According to r2SCAN, recoil-free γ-ray resonance absorption by ruthenium-99 in Fe-Ru-Ir compound FeRuIr4 [Cmc21, #36] has a Ru Mössbauer isomer shift with respect to ruthenium metal of -0.11 mm/s, a ruthenium nuclear quadrupole coupling e²Qq of -0.14 mm/s, a Vzz(Ru) of -1.84 ×10²¹ V/m² and an EFG asymmetry parameter η at the Ru site of 0.08.
At the r2SCAN level, the 99Ru Mössbauer spectrum of La4RuIn12 [Im-3m] shows a Ru Mössbauer isomer shift with respect to ruthenium metal of -0.67 mm/s and a ruthenium nuclear quadrupole coupling e²Qq of 0.00 mm/s.
At the r²SCAN+rVV10 level, recoil-free γ-ray resonance absorption by ruthenium-99 in cesium magnesium ruthenium chloride (CsMgRuCl6) [P312, #149] shows a Ru Mössbauer isomer shift with respect to ruthenium metal of -0.66 mm/s, a ruthenium nuclear quadrupole coupling e²Qq of 1.29 mm/s, a Vzz(Ru) of 16.6 ×10²¹ V/m² and an EFG asymmetry parameter η at the Ru site of 0.81.
At the r2SCAN level, recoil-free γ-ray resonance absorption by ruthenium-99 in cobalt ruthenium phosphide (CoRuP4) [P2/m, #10] shows a Ru Mössbauer isomer shift with respect to ruthenium metal of -0.22 mm/s, a ruthenium nuclear quadrupole coupling e²Qq of 1.33 mm/s, a Vzz(Ru) of 17.2 ×10²¹ V/m² and an EFG asymmetry parameter η at the Ru site of 0.91.
According to r2SCAN, recoil-free γ-ray resonance absorption by ruthenium-99 in Y-Ru-In compound Y4Ru2In5 [P2/m, #10] has a Ru Mössbauer isomer shift with respect to ruthenium metal of -0.09 mm/s, a ruthenium nuclear quadrupole coupling e²Qq of 0.55 mm/s, a Vzz(Ru) of 7.04 ×10²¹ V/m² and an EFG asymmetry parameter η at the Ru site of 0.83.
According to r²SCAN+rVV10, recoil-free γ-ray resonance absorption by ruthenium-99 in barium ruthenium antimonide (BaRuSb2) [Cmcm, #63] has a Ru Mössbauer isomer shift with respect to ruthenium metal of -0.48 mm/s, a ruthenium nuclear quadrupole coupling e²Qq of 0.08 mm/s, a Vzz(Ru) of 0.97 ×10²¹ V/m² and an EFG asymmetry parameter η at the Ru site of 0.09.
According to r2SCAN, recoil-free γ-ray resonance absorption by ruthenium-99 in Hf-Nb-Ru compound Hf3NbRu2 [P4/mmm, #123] has a Ru Mössbauer isomer shift with respect to ruthenium metal of -0.08 mm/s, a ruthenium nuclear quadrupole coupling e²Qq of -0.09 mm/s, a Vzz(Ru) of -1.22 ×10²¹ V/m² and an EFG asymmetry parameter η at the Ru site of 0.00.
According to r2SCAN, recoil-free γ-ray resonance absorption by ruthenium-99 in ruthenium tantalum silicide (Ru2TaSi) [I4/mmm, #139] has a Ru Mössbauer isomer shift with respect to ruthenium metal of -0.33 mm/s, a ruthenium nuclear quadrupole coupling e²Qq of 0.24 mm/s, a Vzz(Ru) of 3.12 ×10²¹ V/m² and an EFG asymmetry parameter η at the Ru site of 0.00.
According to r2SCAN, recoil-free γ-ray resonance absorption by ruthenium-99 in ytterbium magnesium ruthenium oxide (Yb2MgRuO6) [R-3, #148] has a Ru Mössbauer isomer shift with respect to ruthenium metal of -0.04 mm/s, a ruthenium nuclear quadrupole coupling e²Qq of -0.65 mm/s, a Vzz(Ru) of -8.40 ×10²¹ V/m² and an EFG asymmetry parameter η at the Ru site of 0.04.
At the r2SCAN level, the 99Ru Mössbauer spectrum of CeRu3Si2 [P6/mmm] shows a Ru Mössbauer isomer shift with respect to ruthenium metal of -0.31 mm/s, a ruthenium nuclear quadrupole coupling e²Qq of 0.68 mm/s, a Vzz(Ru) of 8.78 ×10²¹ V/m² and an EFG asymmetry parameter η at the Ru site of 0.22.
According to r2SCAN, the 99Ru Mössbauer spectrum of Mn6Co5Ru [Immm] has a Ru Mössbauer isomer shift with respect to ruthenium metal of 0.14 mm/s, a ruthenium nuclear quadrupole coupling e²Qq of 0.08 mm/s, a Vzz(Ru) of 1.04 ×10²¹ V/m² and an EFG asymmetry parameter η at the Ru site of 0.29.
At the r2SCAN level, recoil-free γ-ray resonance absorption by ruthenium-99 in lanthanum ruthenium rhodium germanide (La2RuRh3Ge4) [P-4m2, #115] shows a Ru Mössbauer isomer shift with respect to ruthenium metal of -0.46 mm/s.
At the r2SCAN level, the 99Ru Mössbauer spectrum of NiRuIr6 [P4/mmm] shows a Ru Mössbauer isomer shift with respect to ruthenium metal of -0.16 mm/s, a ruthenium nuclear quadrupole coupling e²Qq of -0.05 mm/s and an EFG asymmetry parameter η at the Ru site of 0.06.
At the r2SCAN level, recoil-free γ-ray resonance absorption by ruthenium-99 in lithium actinium ruthenium oxide (LiAc2RuO6) [C2/m, #12] shows a Ru Mössbauer isomer shift with respect to ruthenium metal of 0.11 mm/s, a ruthenium nuclear quadrupole coupling e²Qq of 0.05 mm/s, a Vzz(Ru) of 0.61 ×10²¹ V/m² and an EFG asymmetry parameter η at the Ru site of 0.67.
At the r2SCAN level, recoil-free γ-ray resonance absorption by ruthenium-99 in strontium ruthenium oxide (SrRu2O8) [C2/c, #15] shows a Ru Mössbauer isomer shift with respect to ruthenium metal of 0.75 mm/s, a ruthenium nuclear quadrupole coupling e²Qq of 0.25 mm/s, a Vzz(Ru) of 3.22 ×10²¹ V/m² and an EFG asymmetry parameter η at the Ru site of 0.69.
At the r2SCAN level, recoil-free γ-ray resonance absorption by ruthenium-99 in Mg-Ru-In compound Mg2RuIn [Immm, #71] shows a Ru Mössbauer isomer shift with respect to ruthenium metal of -0.66 mm/s, a ruthenium nuclear quadrupole coupling e²Qq of -0.26 mm/s, a Vzz(Ru) of -3.41 ×10²¹ V/m² and an EFG asymmetry parameter η at the Ru site of 0.55.